Simulation summary

4H-Ag [P6₃/mmc], strained +2.25% in shear between [1-100] and [0001] by SCC-DFTB (tight binding) → density of electronic states g(E) within roughly 0.2 eV on either side of the Fermi level 0.337 states/eV per atom, Fermi velocity averaged over the Fermi surface 11.28 10⁵ m/s, strain energy per atom 0.127 meV per atom, shear stress component 0.240 GPa
RhPt [R-3m], +2.4% shear strain between [1-100] and [11-20] by DFT (LDA) → density of electronic states g(E) within roughly 0.2 eV on either side of the Fermi level 1.673 states/eV per atom, Fermi velocity averaged over the Fermi surface 4.356 10⁵ m/s